{"formula": "AlTaW₂", "sg": "Fm-3m", "xc": "PBEsol+SOC", "N(E) within ~0.2 eV of EF [states/eV per atom]": 0.923}
{"formula": "Ge₂NbV₂Zr", "sg": "P4mm", "xc": "LDA+SOC", "N(E) within ~0.2 eV of EF [states/eV per atom]": 0.469}
{"formula": "C40 VSi2", "sg": "P6422", "xc": "rSCAN", "N(E) within ~0.2 eV of EF [states/eV per atom]": 0.544}
{"formula": "Hf₂InP", "sg": "P6₃/mmc", "case": "(0001)-plane biaxial strain: +1.5%", "xc": "HSE06", "N(E) within ~0.2 eV of EF [states/eV per atom]": 0.234}
{"formula": "α-ferric oxide", "case": "P = 2.5 GPa", "xc": "HLE17", "remark": "doubtful: the result may owe much to the strain of another method's geometry", "N(E) within ~0.2 eV of EF [states/eV per atom]": 0.387, "spin polarization near the Fermi level [%]": -2.83, "largest on-site spin moment [μB]": 4.044, "experimental value": "Fe2O3 (α, corundum, R-3c) at ambient pressure: ordered moment = 5 μB (for Fe, approximate, neutron diffraction)"}
{"formula": "Ca₂N₃Ru₂", "sg": "C2/m", "xc": "HSE06", "N(E) within ~0.2 eV of EF [states/eV per atom]": 0.369}
{"formula": "BCo₆Hf₂", "sg": "Fm-3m", "xc": "r2SCAN-L", "N(E) within ~0.2 eV of EF [states/eV per atom]": 0.376, "spin polarization near the Fermi level [%]": -69.51, "largest on-site spin moment [μB]": 0.593}
{"formula": "Al₆FeGe₂", "sg": "P-62m", "xc": "PBEsol", "N(E) within ~0.2 eV of EF [states/eV per atom]": 0.288, "Hill-averaged shear modulus GH [GPa]": 52.44, "VRH Young's modulus [GPa]": 132.6, "C11 [GPa]": 179.6, "C12 [GPa]": 69.21, "C13 [GPa]": 49.91}
{"formula": "AlCu₆", "sg": "C2/m", "case": "in the CoCu₆ lattice", "xc": "PBEsol", "N(E) within ~0.2 eV of EF [states/eV per atom]": 0.290}
{"formula": "SrInN", "sg": "P4/nmm", "xc": "rev-vdW-DF2", "N(E) within ~0.2 eV of EF [states/eV per atom]": 0.176}
{"formula": "AsC₂GaNb₄", "sg": "P-6m2", "case": "P = 3 GPa", "xc": "r2SCAN", "N(E) within ~0.2 eV of EF [states/eV per atom]": 0.325}
{"formula": "β-ZrSi", "sg": "Cmcm", "xc": "r2SCAN+SOC", "N(E) within ~0.2 eV of EF [states/eV per atom]": 0.255, "avg. Fermi velocity vF [10⁵ m/s]": 5.025}
{"formula": "N₄Ta₂VW", "sg": "P3m1", "xc": "r2SCAN", "N(E) within ~0.2 eV of EF [states/eV per atom]": 0.244}
{"formula": "MoNb₂Ru", "sg": "P4/mmm", "xc": "WC", "N(E) within ~0.2 eV of EF [states/eV per atom]": 0.504, "avg. Fermi velocity vF [10⁵ m/s]": 3.669}
{"formula": "Pd₃Sn", "sg": "Fm-3m", "xc": "r2SCAN", "N(E) within ~0.2 eV of EF [states/eV per atom]": 0.401, "avg. Fermi velocity vF [10⁵ m/s]": 8.818}
{"formula": "SSe₃Sn₃Te₂", "sg": "P3m1", "xc": "rev-vdW-DF2", "N(E) within ~0.2 eV of EF [states/eV per atom]": 0.328}
{"formula": "PSc₄Se₃", "sg": "I4/mmm", "xc": "HSE12s+SOC", "N(E) within ~0.2 eV of EF [states/eV per atom]": 0.336}
{"formula": "NbReS₃Se", "sg": "P3m1", "xc": "rVV10", "N(E) within ~0.2 eV of EF [states/eV per atom]": 0.781, "spin polarization near the Fermi level [%]": 35.79, "Hill-averaged shear modulus GH [GPa]": 11.91, "VRH Young's modulus [GPa]": 32.95, "C11 [GPa]": 82.68, "C12 [GPa]": 65.08}
{"formula": "Pt3Co3Al2", "sg": "Pmmm", "xc": "PBEsol", "N(E) within ~0.2 eV of EF [states/eV per atom]": 1.031, "spin polarization near the Fermi level [%]": -72.45, "Hill-averaged shear modulus GH [GPa]": 88.39, "VRH Young's modulus [GPa]": 234.0, "largest on-site spin moment [μB]": 1.502, "ν_VRH": 0.324}
{"formula": "AlAu₂Li", "sg": "Fm-3m", "xc": "LDA", "N(E) within ~0.2 eV of EF [states/eV per atom]": 0.242, "avg. Fermi velocity vF [10⁵ m/s]": 12.96}
{"formula": "BaNPt", "sg": "P4₂/mmc", "xc": "AM05", "N(E) within ~0.2 eV of EF [states/eV per atom]": 0.292}
{"formula": "Pd₃Se₄", "sg": "C2/m", "xc": "r2SCAN+rVV10", "N(E) within ~0.2 eV of EF [states/eV per atom]": 0.447}
{"formula": "CoNi₃Si₄Y₂", "sg": "P-4m2", "case": "(100)-plane biaxial strain: +1.5%", "xc": "r2SCAN", "N(E) within ~0.2 eV of EF [states/eV per atom]": 0.401, "spin polarization near the Fermi level [%]": 12.29, "largest on-site spin moment [μB]": 0.858}
{"formula": "S₂Se₂SnTi", "sg": "Cm", "case": "[010] axis strained uniaxially by -0.8%", "xc": "rVV10", "N(E) within ~0.2 eV of EF [states/eV per atom]": 0.223, "strain energy Es [meV per atom]": 0.414, "σ (uniaxial, tension positive) [GPa]": -0.753}